First-principles data

crystal	space group	case	functional	remark	lowest resonant phonon-scattering frequency, sharp or broad, from the scattering phase shifts [THz]
sapphire (Al2O3)	-	Br_O, charge +1	HSE06 (partly with r²SCAN force constants) + T-matrix	not checked against measurements; the defect's scattering is probably a little low; a charged defect's resonance can depend on the cell's size	4.0
3C-SiC	F-43m	interstitial Cu, charge +1	r²SCAN + T-matrix	not checked against measurements; the defect's scattering is probably a little low; a charged defect's resonance can depend on the cell's size	4.8
cubic diamond (C)	-	Mg_i, charge +2	HSE06 (partly with r²SCAN force constants) + T-matrix	not checked against measurements; from a small supercell, whose images affect the defect strongly	12
rock-salt MgO	-	As_Mg, charge +1	HSE06 (partly with r²SCAN force constants) + T-matrix	not checked against measurements; the defect's scattering is probably a little low; a charged defect's resonance can depend on the cell's size	4.0
ZnInGaO4	#160	Hf_Zn, ordered model, charge +2	HSE06 (partly with r²SCAN force constants) + T-matrix	not checked against measurements; the defect's scattering is probably a little low; a charged defect's resonance can depend on the cell's size; the real, disordered material conducts heat much less well	4.0